DFT results

At the GGA-PBEsol level, a Cl<sub>F</sub> center (site 1 of 5) in NaHf<sub>2</sub>VF<sub>11</sub> (C2/m) (1 in 22) shows a total spin moment per cell of 6 μB and a maximum local spin moment of 2.336 μB.
According to HSE, a V<sub>O</sub><sup>0</sup> center (6-fold site) in Ba<sub>2</sub>PbRuO<sub>6</sub> (I4/m) (30-atom cell) has a total spin moment per cell of 9.058 μB and a maximum local spin moment of 1.875 μB.
According to MS-PBEl, Lu substituting for Ca in PbFCl-type CaHCl (P4/nmm) (1 in 8) has a total spin moment per cell of 1 μB and a maximum local spin moment of 0.345 μB.
According to SOGGA, Cd substituting for Ag in BaAgTeF (P4/nmm) (25% Cd) (remark: doubtful) has a total spin moment per cell of 0.139 μB and a maximum local spin moment of 0.026 μB.
According to r²SCAN, a V<sub>As</sub><sup>0</sup> center (site 3 of 5) in Ga<sub>4</sub>BAs<sub>5</sub> (R3m) (70-atom cell) (remark: doubtful: the moment doesn't fit the electron count, so bands are partly filled on this k-mesh) has a total spin moment per cell of 0.778 μB and a maximum local spin moment of 0.169 μB.
At the HSE12 level, a Pt<sub>Cu</sub> center in delafossite LaCuO<sub>2</sub> (1 in 8) shows a total spin moment per cell of 1 μB and a maximum local spin moment of 0.704 μB.
According to r²SCAN, vanadium at the Ge position in GeO<sub>2</sub> (I4/m) (25% V) has a total spin moment per cell of 1 μB and a maximum local spin moment of 0.887 μB.
According to r²SCAN, a Sb<sub>Te</sub> center (next to 1 Cd and 3 Zn) in CdZn<sub>7</sub>S<sub>6</sub>Te<sub>2</sub> (Cm) (1 in 4) (remark: doubtful) has a total spin moment per cell of 0.333 μB and a maximum local spin moment of 0.094 μB.